the reaction AlH2(Me-amd)* → AlH(Me-amd)* + H* on Cu(111), Me-amd: N,N'-dimethylacetamidinate; harmonic transition-state theory on rev-vdW-DF2 (remark: this method missed its lab check on barriers; no saddle, as the path falls straight to the products; a reactant or product has no intact minimum); common logarithm of the rate constant of the back reaction in s⁻¹ per site, at 300 °C and unit coverages: 9.4
3C-SiC (F-43m), Hf on Si's site, neutral; HSE06 (remark: from a small supercell, whose images affect the defect strongly); diagonal element of the isotropic on-site force-constant matrix of Hf: 29.2 eV/Å²
gas-phase reaction SbH2(OMe) → SbH + MeOH; CCSD(T)//PBE0-D3(BJ) (remark: not checked against measurements); ΔrH(298 K): 91.0 kJ mol⁻¹
dissociation step Al(N(CH3)2)2F(ad) → Al(N(CH3)2)2(ad) + F(ad) on the Al/Co-terminated CoAl(110) slab; RPBE//rev-vdW-DF2 (remark: this method puts whole depositions too far uphill); energy of reaction with all species adsorbed separately: 0.91 eV
diamond cubic Si (Fd-3m), Ga on Si's site next to interstitial Fe, charge +1, spin 2, about Cs symmetry, nucleus: Ga with 4 Si at 2.34 to 2.49 Å and 1 Fe at 2.43 Å, part of the defect, 2.43 Å from the atom with the most spin; r2SCAN on HSE06 geometries (remark: the isotropic part lacks core polarization; in a test radical the isotropic part was over 25% off the all-electron value); Fermi contact term for ⁶⁹Ga: -12.7 MHz; Ga-69 dipolar hyperfine constant A_dip (A∥ = A_iso + 2A_dip): -5.32 MHz
Hf(OEt)4 adsorbed on Si0.5Ge0.5(100)-(2×1), with one H on each dimer atom, molecularly adsorbed at 0.41 per nm²; ωB97M-V//r2SCAN+rVV10 (remark: not checked against measurements; one random arrangement of the alloy; counts from the monomer, though the vapour can be largely dimers; at best metastable, as a reacted form is lower in r2SCAN+rVV10); adsorption energy, negative when adsorption is favourable: -0.83 eV
Mo (#229), randomly placed interstitial B atoms, c = 12.0/100 per lattice site; PBEsol; density: 9.89 g/cc; volume change relative to the perfect crystal with the same number of lattice sites (uncertainty at least 0.5 percentage points): 7.3 %
RuCp2 adsorbed on diamond(100)-(2×1), with one H on each dimer atom, molecularly adsorbed at 0.99 per nm²; r2SCAN+rVV10 (remark: not checked against measurements); adsorption energy, negative when adsorption is favourable: -0.48 eV
Ir(CH2CHCH2)(CO)/IrAl(110) with mixed Al/Ir termination; r2SCAN+rVV10//rev-vdW-DF2 (remark: the same calculation in rev-vdW-DF2 missed its lab check); ΔEf [Ir(s), CH4(g), H2O(g), H2(g) reference]: 3.98 eV
La3Pd4Ge4 (#71), r2SCAN-optimized geometry with lattice parameters a < b < c; r2SCAN + SOC + Boltzmann transport with a constant mean free path (remark: not checked against measurements); Δρ⊥/ρ0 (orbital, averaged over three axes, Bλ = 100 T·nm): 2.7 %; Δρ⊥/ρ0 (orbital, averaged over three axes, Bλ = 1000 T·nm): 71 %; three-axis-averaged longitudinal orbital magnetoresistance at Bλ = 100 T·nm: 0.89 %; three-axis-averaged longitudinal orbital magnetoresistance at Bλ = 1000 T·nm: 15 %
WOCl2/W(110); rev-vdW-DF2 (remark: this method missed its lab check on binding energies; some starts fell apart, so it may be short-lived); ΔG_ads (harmonic approximation, 200 °C, 10 Pa): -3.73 eV; ΔG_ads (harmonic approximation, 300 °C, 10 Pa): -3.43 eV; ΔG_ads (harmonic approximation, 400 °C, 10 Pa): -3.14 eV
gaseous V(O)Me2, name: dimethyloxovanadium; ωB97M-V//ωB97X-D3(BJ); V 3d component of the MO emptied upon vertical ionization: 80 %; V 4s component of the MO emptied upon vertical ionization: 9 %; C 2p component of the MO emptied upon vertical ionization: 5 %; √⟨r²⟩ of the orbital emptied upon vertical ionization: 1.1 Å
amorphous InGaZnO4 with a low mass density of 5.24 g cm⁻³, hydroxyl's O at interstitial H (charge +1); r2SCAN ΔSCF (remark: a learned potential made the glass; without the cell's charged background, about 0.2 eV higher per unit of positive charge; some sites aren't minima in HSE06; some sites include a lasting rearrangement of the glass); mean O 1s binding energy of 31 sites minus that of all O atoms in the defect-free film: 1.60 eV; XPS binding-energy shift of O 1s from the oxygen average in the defect-free film (lowest value among 31 sites): 0.50 eV; O 1s core-level shift (CLS) from the mean O 1s BE of the defect-free film, maximum across 31 sites: 2.22 eV; ΔEB(O 1s) averaged over the 5 sites with a first coordination shell of 1 Ga and 1 Zn, measured from the mean O value in the film without defects: 1.57 eV; O 1s core-level shift (CLS) averaged over the 4 sites with 2 In as bonded neighbours and referenced to the mean O binding energy in the defect-free film: 1.12 eV; ΔEB(O 1s) averaged over the 6 sites with a first coordination shell of 2 In and 1 Zn, measured from the mean O value in the film without defects: 1.38 eV
an adlayer of CHC on Co(0001), 0.85 nm² cell; r2SCAN+rVV10//rev-vdW-DF2 (remark: not checked against measurements; its magnetic state may differ from rev-vdW-DF2's); adlayer formation energy per adsorbate at 2.4/nm², with gaseous CH4 and H2 as reference states: 2.78 eV; adlayer formation energy per adsorbate at 3.5/nm², with gaseous CH4 and H2 as reference states: 2.80 eV; adlayer formation energy per adsorbate at 4.7/nm², with gaseous CH4 and H2 as reference states: 2.88 eV; adlayer formation energy per adsorbate at 5.9/nm², with gaseous CH4 and H2 as reference states: 3.20 eV; adlayer formation energy per adsorbate at 7.1/nm², with gaseous CH4 and H2 as reference states: 3.38 eV; adlayer formation energy per adsorbate at 8.2/nm², with gaseous CH4 and H2 as reference states: 3.56 eV
the third transition state in the aqueous oxidation of the Si-Si bond of SiF3-SiH3 (a cluster model of silicon) by HO2⁻, 3 further explicit waters, etchant at 1 mol/L, multistep oxidation; at this point: Si-O forms and 3 H transfers; B3LYP-D4/C-PCM; Si–Si distance to the leaving group: 2.402 Å; magnitude of the imaginary frequency ν‡: 630 1/cm; Si-O distance (forming bond): 1.884 Å; entering group–reaction centre–leaving group angle: 86 deg
polar orthorhombic HfO2 (#29), point defect N_{O}, ground-state structure at each charge state q; HSE06 (remark: not checked against measurements); ΔE^f (q = +1, EF = Ev, hydrostatic, ΔV/V0 = -1.5%): 96 meV; ΔE^f (q = +1, EF = Ev, hydrostatic, ΔV/V0 = +1.5%): -100 meV; formation enthalpy change of the defect in charge state +1 with -2% equibiaxial strain in the (001) plane, Fermi energy at the valence-band edge: 108 meV; formation enthalpy change of the defect in charge state +1 with +2% equibiaxial strain in the (001) plane, Fermi energy at the valence-band edge: -111 meV; change in defect formation energy at -1% strain under uniaxial stress along [100], charge state +1, Fermi level at the VBM: -23 meV; change in defect formation energy at +1% strain under uniaxial stress along [100], charge state +1, Fermi level at the VBM: 18 meV